DFT results

- Mg₄CoO₅ (space group I4/m): r2SCAN+U net moment 0.00 μB/atom
- LaMg₂Hg (space group Fm3̄m): r²SCAN volume 24.1 Å³/atom
- ZrGa₄ (space group I4/mmm), treated as non-magnetic: GGA-PBE volume 18.0 Å³/atom
- Cu₃S₂ (space group F4̄3m), treated as non-magnetic: r²SCAN volume 15.8 Å³/atom
- GdRh₃Si₂ (space group P6/mmm): r²SCAN density 9.04 g/cm³, energy above competing phases 48 meV/atom, cohesive energy 6.01 eV/atom, states at Fermi level 0.24 per eV per atom
- Ag₃Co₂F₇ (space group Imm2): r2SCAN+U net moment 0.00 μB/atom
- RbAuSe₃ (space group C2/c): r2SCAN+rVV10 energy of formation -0.49 eV/atom
- TlOCl (space group R-3m): r2SCAN+rVV10 volume 18.8 Å³/atom